Calculations on EuZrS3 (space group Pnma) with DFT (r2SCAN) yield an average Eu Bader charge of 1.60 e, an average Zr Bader charge of 2.17 e and an average S Bader charge of -1.26 e.
Calculations on tetragonal La$_2$ScMg$_5$ (space group I4/mmm) with DFT (r2SCAN) yield an average La Bader charge of 0.57 e, an average Sc Bader charge of 0.70 e and an average Mg Bader charge of -0.37 e.
Calculations on C12H17MnN3 (space group P-1) with r2SCAN+rVV10 yield an average N Bader charge of -1.32 e, an average H Bader charge of 0.02 e, an average Mn Bader charge of 1.36 e and an average C Bader charge of 0.19 e.
With r2SCAN+U, we obtain for monoclinic BaWF$_6$ (space group C2/m) an average Ba Bader charge of 1.79 e, an average W Bader charge of 2.74 e and an average F Bader charge of -0.75 e.
Calculations on Ba2Pd3Ga4Ge (space group P-4m2) with DFT (r2SCAN) yield an average Ba Bader charge of 1.25 e, an average Pd Bader charge of -0.86 e, an average Ga Bader charge of 0.15 e and an average Ge Bader charge of -0.51 e.
With r2SCAN+rVV10, we obtain for monoclinic C$_7$H$_8$Cl$_3$N (space group P2$_1$/c) an average C Bader charge of 0.18 e, an average H Bader charge of 0.18 e, an average N Bader charge of -1.36 e and an average Cl Bader charge of -0.43 e.
Calculations on orthorhombic Ca$_3$Pd$_3$Cu (space group Cmcm) with DFT (r2SCAN) yield an average Ca Bader charge of 1.35 e, an average Pd Bader charge of -1.24 e and an average Cu Bader charge of -0.32 e.
Calculations on monoclinic Ti$_3$Ta$_2$Nb$_2$ (space group C2/m) with DFT (r2SCAN) yield an average Ti Bader charge of 0.66 e, an average Ta Bader charge of -0.78 e and an average Nb Bader charge of -0.21 e.